Simulation summary

Compound, Method, Remark, Base-10 logarithm of the reverse reaction rate constant in s⁻¹ at 300 °C
reaction Mo((CH3)3CNH)((CH3)3CN)(NH2)* → Mo((CH3)3CNH2)((CH3)3CN)(NH)* on Mo/N-terminated β-Mo2N(001), harmonic transition-state theory on optB88-vdW//rev-vdW-DF2, the same calculation in rev-vdW-DF2 missed its lab check on barriers, 7.1